Computed values

According to PBEsol+DMFT, Ta₃Mn₂Fe (P4/mmm) has a maximum long-time d-shell magnetic moment in the paramagnetic phase of 0.616 μB, a largest instantaneous d-electron local moment of 1.774 μB and a quasi-particle mass in units of the bare band mass of 1.543.
According to PBEsol+DMFT, Sc₅Co₄Ni (P4/mmm) (+2.4% uniaxial strain along [100], other dimensions held) has a maximum long-time d-shell magnetic moment in the paramagnetic phase of 0.330 μB, a largest instantaneous d-electron local moment of 1.449 μB and a quasi-particle mass in units of the bare band mass of 1.592.
At the PBEsol+DMFT level, Fe₂PtPd (P4/mmm) (+2.4% biaxial strain in the (001) plane, other dimensions held) shows a maximum long-time d-shell magnetic moment in the paramagnetic phase of 2.842 μB and a largest instantaneous d-electron local moment of 2.981 μB.
According to PBEsol+DMFT, PdNiSn4 (P4/mmm) has a maximum long-time d-shell magnetic moment in the paramagnetic phase of 0.056 μB, a largest instantaneous d-electron local moment of 0.962 μB and a quasi-particle mass in units of the bare band mass of 1.083.
According to PBEsol+DMFT, Cs₂SrMnBr₆ (P3̄m1) has a maximum long-time d-shell magnetic moment in the paramagnetic phase of 4.875 μB and a largest instantaneous d-electron local moment of 4.888 μB.
According to PBEsol+DMFT, GaNbO₄ (F4̄3m) (+1.5% uniaxial strain along [110]) has a maximum long-time d-shell magnetic moment in the paramagnetic phase of 0.000 μB and a largest instantaneous d-electron local moment of 1.389 μB.
At the PBEsol+DMFT level, CsRbV2P4 (F-43m) shows a maximum long-time d-shell magnetic moment in the paramagnetic phase of 0.223 μB, a largest instantaneous d-electron local moment of 1.825 μB and a quasi-particle mass in units of the bare band mass of 1.236.
According to PBEsol+DMFT, MnNiIrPt (Pmmm) has a maximum long-time d-shell magnetic moment in the paramagnetic phase of 3.418 μB and a largest instantaneous d-electron local moment of 3.627 μB.
According to PBEsol+DMFT, MnB₂ (P6₃/mmc) (on the lattice of WB2) has a maximum long-time d-shell magnetic moment in the paramagnetic phase of 1.797 μB, a largest instantaneous d-electron local moment of 2.610 μB and a quasi-particle mass in units of the bare band mass of 4.103.
At the PBEsol+DMFT level, ScRuCoIn (F-43m) shows a maximum long-time d-shell magnetic moment in the paramagnetic phase of 0.343 μB, a largest instantaneous d-electron local moment of 1.451 μB and a quasi-particle mass in units of the bare band mass of 1.357.
At the PBEsol+DMFT level, AuMnO2 (C2/m) (remark: not the ground state) shows a maximum long-time d-shell magnetic moment in the paramagnetic phase of 3.915 μB and a largest instantaneous d-electron local moment of 3.989 μB.
According to PBEsol+DMFT, NbPt₂ (Fd3̄m) (on the lattice of NbCo2) has a maximum long-time d-shell magnetic moment in the paramagnetic phase of 0.132 μB, a largest instantaneous d-electron local moment of 1.733 μB and a quasi-particle mass in units of the bare band mass of 1.079.
At the PBEsol+DMFT level, Hf₂V₂N₃ (Imm2) shows a maximum long-time d-shell magnetic moment in the paramagnetic phase of 0.835 μB, a largest instantaneous d-electron local moment of 1.979 μB and a quasi-particle mass in units of the bare band mass of 1.855.
According to PBEsol+DMFT, AlRh (I41/amd) has a maximum long-time d-shell magnetic moment in the paramagnetic phase of 0.098 μB, a largest instantaneous d-electron local moment of 1.142 μB and a quasi-particle mass in units of the bare band mass of 1.139.
According to PBEsol+DMFT, Mn₂Pt₃Cu (P4/mmm) has a maximum long-time d-shell magnetic moment in the paramagnetic phase of 3.757 μB and a largest instantaneous d-electron local moment of 3.889 μB.
At the PBEsol+DMFT level, Zn₂TiO₄ (P3̄m1) shows a maximum long-time d-shell magnetic moment in the paramagnetic phase of 0.000 μB and a largest instantaneous d-electron local moment of 1.224 μB.
At the PBEsol+DMFT level, SrMoF6 (P312) shows a maximum long-time d-shell magnetic moment in the paramagnetic phase of 1.876 μB and a largest instantaneous d-electron local moment of 2.096 μB.
At the PBEsol+DMFT level, Nb₂Cu (P4/nmm) shows a maximum long-time d-shell magnetic moment in the paramagnetic phase of 0.136 μB, a largest instantaneous d-electron local moment of 1.772 μB and a quasi-particle mass in units of the bare band mass of 1.108.
According to PBEsol+DMFT, CuCl3 (C2/m) (-2.4% uniaxial strain along [001]) has a maximum long-time d-shell magnetic moment in the paramagnetic phase of 0.066 μB, a largest instantaneous d-electron local moment of 0.500 μB and a quasi-particle mass in units of the bare band mass of 1.025.
At the PBEsol+DMFT level, LiNiO2 (P21/c) shows a maximum long-time d-shell magnetic moment in the paramagnetic phase of 0.991 μB and a largest instantaneous d-electron local moment of 1.348 μB.
According to PBEsol+DMFT, Co₂Ni₄In₂BC (I4/mmm) (on the lattice of Ir2Ni4In2BC) has a maximum long-time d-shell magnetic moment in the paramagnetic phase of 0.593 μB, a largest instantaneous d-electron local moment of 1.516 μB and a quasi-particle mass in units of the bare band mass of 1.780.
At the PBEsol+DMFT level, Pd2SeS3 (P-3m1) shows a maximum long-time d-shell magnetic moment in the paramagnetic phase of 0.045 μB, a largest instantaneous d-electron local moment of 0.996 μB and a quasi-particle mass in units of the bare band mass of 1.042.
At the PBEsol+DMFT level, HfCoGe2Si2 (R3m) shows a maximum long-time d-shell magnetic moment in the paramagnetic phase of 0.036 μB, a largest instantaneous d-electron local moment of 1.284 μB and a quasi-particle mass in units of the bare band mass of 1.062.
According to PBEsol+DMFT, NbCoGa₂ (P4/mmm) (-3% uniaxial strain along [100]) has a maximum long-time d-shell magnetic moment in the paramagnetic phase of 0.301 μB, a largest instantaneous d-electron local moment of 1.706 μB and a quasi-particle mass in units of the bare band mass of 1.507.